DFT results

1. Hf3GeO8 [P-43m]: DFT-r2SCAN volume 10.6 Å³/atom
2. Y2CdSe4 [P3m1], at 1.5 gigapascals: DFT (LDA) (remark: without LO-TO splitting) highest zone-center phonon 331 cm-1
3. ZnGePSb [Pmm2]: PET-MAD-S 1.6 (machine-learned potential) formation energy -0.10 eV/atom
4. ordered Si0.5Sn0.5 [P63mc]: DFT-r2SCAN volume 27.2 Å³/atom
5. ordered ZnS0.6Se0.2Te0.2 [R3m]: DFT-PBE (remark: doubtful: the gap is so narrow that the bands may be inverted) electron effective mass 0.11 m_e
6. Mn2NiAuPb2 [R3m]: DFT-PBE magnetic moment 1.32 μB/atom
7. ordered HfSe0.25S0.75Te, two-dimensional structure, biaxial strain ε∥ = +2%: DFT-PBEsol energy relative to the unstrained cell 7.401 meV/atom, mean in-plane stress, positive in tension 1.447 N/m
8. TaMoS3Se [P3m1], uniaxially strained by +2% along [1-100]: rev-vdW-DF2 density of states within about 0.2 eV of the Fermi level 0.427 states/eV per atom, energy relative to the unstrained cell 3.897 meV/atom, uniaxial stress, positive in tension 3.349 GPa